According to r²SCAN+D3(BJ), Si3GeC4 (#215) has a formation energy referenced to the F-43m phases of SiC and GeC of 5.185 meV per atom.